Computed values

compound & space group & theory & result \\
\hline
Cr$_{2}$RhWO$_{8}$ & Cmmm, No. 65 & DFT-HSE06 & calculated least direct gap 1.22 eV \\
Mg$_{14}$NiVO$_{16}$ & P4/mmm, No. 123 & DFT-r2SCAN & mean field temperature 242 K; Curie Weiss temperature -207 K \\
USnN & P4/nmm & DFT-r2SCAN & nearest neighbours (U–N) 2.27 Å; nearest neighbours (Sn–Sn) 3.08 Å \\
K$_{2}$NiF$_{5}$ & P4/mmm, No. 123 & r2SCAN+U & nearest neighbours (Ni–F) 1.81 Å; nearest neighbours (K–F) 2.83 Å \\
BaSn$_{2}$I$_{6}$ & R-3m, No. 166 & DFT-HSE06 & calculated band gap 2.34 eV \\
BaCu$_{2}$CrS$_{4}$ & I222, No. 23 & DFT-r2SCAN & electrons per atom (filled shells, S 3p) 4.9; band centre from the valence band top (filled shells, S 3p) -3.43 eV \\
CsCuScBr6 & P1 & r2SCAN+rVV10 & electron effective mass 5.40 electron masses \\
MgMn$_{2}$SnO$_{6}$ & R3, No. 146 & r2SCAN+U & effective density of valence states at 300 K 9.3e+19 per cm³; distance to the next valence band of its spin 0.21 eV; distance to the valence top of the other spin 2.00 eV \\
Y$_{2}$CO & R-3m, No. 166 & DFT-r2SCAN & elastic constant (C11) 286 GPa; elastic constant (C12) 71.6 GPa; elastic constant (C13) 69.1 GPa; elastic constant (C33) 256 GPa; elastic constant (C44) 92.7 GPa; elastic constant (C14) -8.6 GPa \\
BaZrH2Cl8 & P-1 & r2SCAN+rVV10 shifted to the HSE06 gap & refractive index at long wavelengths 1.77; electronic permittivity 3.13; refractive index at 589 nm 1.81; birefringence at long wavelengths 0.118; birefringence at 589 nm 0.125; Abbe number 28 \\
Sr$_{3}$La$_{2}$CoFe$_{4}$O$_{15}$ & R-3m, No. 166 & r2SCAN+U & log moment slope with log volume 0.21; hydrostatic bulk modulus 173 GPa \\
KInBr$_{4}$ & Pnna, No. 52 & DFT-HSE06 & calculated band gap 4.10 eV \\
Ba$_{3}$SrS & Pm-3m, No. 221 & r2SCAN+rVV10 & nearest neighbours (Ba–S) 3.17 Å; nearest neighbours (Ba–Sr) 4.49 Å \\
Ba$_{3}$EuI$_{8}$ & I4/mmm, No. 139 & r2SCAN+rVV10 & mean Bader charge (Ba) 1.53 e; mean Bader charge (Eu) 1.53 e; mean Bader charge (I) -0.76 e \\
K2InNpCl6 & C2/m & r2SCAN+rVV10 shifted to the HSE06 gap & refractive index at long wavelengths 1.70; electronic permittivity 2.88; refractive index at 589 nm 1.73; birefringence at long wavelengths 0.021; birefringence at 589 nm 0.026; Abbe number 30 \\
Sc$_{3}$CuIn$_{2}$ & P4/mmm, No. 123 & DFT-r2SCAN & calculated band gap 0.00 eV \\